Computed values

OFR2 gives AgPd5Cd2 [I4/mmm] (remark: doubtful: it includes the strain energy of another functional's geometry) an Ag3Cd–Pd3Cd mixing energy (Pm-3m endmembers as reference) of -33.45 meV/atom.

r²SCAN predicts that Ag3Pd3Cd2 [Fmmm] (remark: doubtful: the cell and its end members may not have kept one structure) has an Ag3Cd–Pd3Cd mixing energy (Pm-3m endmembers as reference) of -90.99 meV/atom.